DFT results

- GaIn$_{3}$Te$_{2}$Se$_{2}$ (space group Pm): rVV10 Hill-averaged shear modulus G$_{H}$ 12.80 GPa, VRH-averaged elastic modulus E 32.75 GPa, Poisson's ratio (Hill) 0.280
- Cu3Ti-type SnCu$_{3}$(001), 14.3 Å thick: HSE06 (remark: doubtful: it includes the strain energy of another functional's geometry) surface energy σ 0.9 J/m^2
- Ag$_{7}$Pd$_{2}$ (space group P$\bar{3}$1m): PET-OMat-S (machine-learned potential) lowest zone-centre optic mode frequency (negative when imaginary) 63.13 1/cm
- Sn$_{2}$Cd$_{2}$PAs$_{3}$ (space group C2): LDA (remark: doubtful: it includes the strain energy of another functional's geometry) E$_{f}$ -0.1 eV/atom
- ZnHgBeTe$_{3}$(010) (space group Imm2), 8.5 Å thick: HSE06 surface energy σ 0.2 J/m^2
- TlKTeSe$_{4}$ (space group Cm), neutral Te-site vacancy (V$_{Te}$), relative to the pure elements, supercell of 28 atoms: HSE06 (remark: doubtful: it includes the strain energy of another functional's geometry) defect formation enthalpy ΔH$_{f}$ 1.7 eV
- HgZnMg$_{6}$Se$_{6}$Te$_{2}$ (space group Cm): r2SCAN+D3(BJ) (remark: doubtful: it includes the strain energy of another functional's geometry) E$_{f}$ -1.1 eV/atom
- Ca4ZnAl (space group P4/mmm), neutral Al-on-Ca antisite (4-fold site), 24-atom cell: mBEEF electronic DOS in a window of about ±0.4 eV centered on the Fermi energy 0.623 states/eV per atom
- GaBSi$_{4}$P$_{2}$ (space group I$\bar{4}$): r2SCAN+D3(BJ) V/N 17 Å³ per atom
- Al$_{3}$Pd$_{2}$RhZr$_{3}$(10$\bar{1}$0) (space group P$\bar{6}$2m), 6.2 Å thick: r2SCAN surface energy σ 2.0 J/m^2
- Pb4CdS3Se2 (space group I4mm), (100) surface, 8.4 Å film: LDA calculated min. direct gap 1.184 eV
- BiOsBaO$_{6}$ (space group P312), neutral Bi self-interstitial (Bi$_{i}$), 27-atom simulation cell: PBEsol electronic DOS in a window of about ±0.4 eV centered on the Fermi energy 0.407 states/eV per atom, electron spin polarization in an energy window around E$_{F}$ 12.78 %, net magnetic moment of the simulation cell (spin only) 4.269 Bohr magnetons, highest spin moment of any atom 0.722 Bohr magnetons
- CdBeSe$_{2}$(010) (space group Pna2$_{1}$), 11.9 Å thick: r2SCAN electron affinity (EA) 3.5 eV
- Nb$_{5}$Ta$_{2}$Ti (space group I4/mmm), neutral antisite Ti on the Nb sublattice (Ti$_{Nb}$) (next to 8 Nb), 32-atom simulation cell: r2SCAN+rVV10+SOC electronic DOS in a window of about ±0.4 eV centered on the Fermi energy 1.487 states/eV per atom
- AlHf$_{2}$(100) (space group I4/mcm), 10.1 Å thick: r2SCAN average distance from each atom to its closest neighbor 2.742 Å, film thickness t from the outermost nuclear positions 8.214 Å, minimum atomic pair distance r$_{min}$ 2.621 Å
- In$_{4}$S$_{2}$Se$_{3}$Te, 2D sheet: PBEsol+D3(BJ) (remark: doubtful) valence band maximum below the vacuum level 5.7 eV
- Al$_{4}$AgYGe$_{2}$(10$\bar{1}$0) (space group R$\bar{3}$m), 4.9 Å thick: LDA (remark: doubtful: it includes the strain energy of another functional's geometry) surface energy σ 1.3 J/m^2
- Zn$_{3}$CdS$_{2}$Te$_{2}$ (space group P3m1), As-for-Te substitution (As$_{Te}$) (site 1 of 2), sublattice concentration 1/8: LDA (remark: doubtful: the moment doesn't fit the electron count, so bands are partly filled on this k-mesh) net magnetic moment of the simulation cell (spin only) 0.527 Bohr magnetons, highest spin moment of any atom 0.130 Bohr magnetons
- Ag$_{3}$KTe$_{2}$ (space group C2/m): HSE06 calculated electronic band gap 1.0 eV
- Ir2Ni (space group Pnma), (001) surface, 7.9 Å film: PBEsol work function φ 5.2 eV
- Ga$_{2}$Pd$_{2}$ScLa, thin (10$\bar{1}$0)-oriented layer, approx. thickness 12 Å, Al instead of the outermost Ga: HSE06 electronic DOS in a window of about ±0.2 eV centered on the Fermi energy 0.512 states/eV per atom
- ZnGePAs(010) (space group Cc), 7.8 Å thick: PET-MAD-S 1.6 (machine-learned potential) surface energy σ 0.8 J/m^2
- Zn$_{3}$MgS$_{4}$ (space group Cm), Al-for-Zn substitution (Al$_{Zn}$) (site 1 of 3), sublattice concentration 1/12: LDA (remark: doubtful: it includes the strain energy of another functional's geometry) substitution energy E$_{sub}$ 1.0 eV
- ScHfCo2 (space group P4/mmm): PBEsol E$_{f}$ -0.4 eV/atom
- HfSc$_{2}$B$_{6}$(10$\bar{1}$0) (space group P6/mmm), 18.8 Å thick: HSE06 (remark: doubtful: it includes the strain energy of another functional's geometry) surface energy σ 3.3 J/m^2
- RaPdO2 (space group Cmcm), neutral O vacancy, 32-atom cell, from the pure elements: PBEsol defect formation enthalpy ΔH$_{f}$ 2.6 eV
- MoHfO$_{5}$ (space group Pm): SCAN E$_{f}$ -2.7 eV/atom
- ε-dititanium nitride (space group P4$_{2}$/mnm): HSE06 electronic DOS in a window of about ±0.4 eV centered on the Fermi energy 0.338 states/eV per atom
- Pd8AuZn2 (space group C2/m): PBEsol lowest zone-centre optic mode frequency (negative when imaginary) 83.05 1/cm
- Ag$_{3}$AsSe$_{4}$(100) (space group Pmn2$_{1}$), 4.0 Å thick: r2SCAN average distance from each atom to its closest neighbor 2.457 Å, film thickness t from the outermost nuclear positions 3.793 Å, minimum atomic pair distance r$_{min}$ 2.360 Å
- Al$_{3}$Ag$_{4}$ (space group R3m): EAM (force field) V/N 17 Å³ per atom
- Al$_{5}$As$_{3}$Sb$_{2}$(010) (space group Cm), 8.3 Å thick: PBEsol surface energy σ 0.7 J/m^2